Simulation summary

With DFT (PBE), we obtain for hexagonal WN [P63/mmc] a density of electronic states g(E) within roughly 0.4 eV on either side of the Fermi level of 0.411 states/eV per atom.

Calculations on orthorhombic SnPd2Ge [Pmn21] with DFT (PBE) yield a density of electronic states g(E) within roughly 0.4 eV on either side of the Fermi level of 0.278 states/eV per atom.